Compound, Space group, Case, Theory, Result
Pt6PbSi2, P-62m, -, optB88-vdW, theoretical VBM–CBM gap 0.00 eV
AlGa4P3As2, R3m, -, PET-OMat-S (machine-learned potential), minimum optical phonon frequency ω_min at the Γ point (imaginary modes negative) 46.04 cm^-1
YBiCr₂O₆, R3, fixed BiSbCr₂O₆ cell, rVV10+U, largest local spin magnetic moment μ_spin 2.990 μB
PbAl₂ZrO₆, I4̄2m, -, DFT (PBE), D_calc 6.994 g/cm3; average nearest-neighbor distance 2.013 Å; lattice parameter a 5.287 Å; c-axis lattice parameter 7.617 Å; mean distance d_avg of the 20 nearest atoms from the Pb site 2.921 Å